Task: estimate the LAK on r²SCAN geometries result for an O atom (bonded to 1 In, 1 Ga and 2 Zn; 2.51 Å from the defect) at an O vacancy holding two H (charge +2; as one H on metal and a hydroxyl; the missing O was bonded to 2 In, 1 Ga and 1 Zn; nearest metals Ga at 1.7 Å, Zn at 2.0 Å, In at 2.6 Å, In at 2.9 Å and Ga at 3.1 Å) in InGaZnO₄ (amorphous, low density, 5.53 g/cm³) (remark: such values missed their lab check; a learned potential made the glass).
Answer: electric quadrupole coupling constant C_Q of the O-17 nucleus -3.24 MHz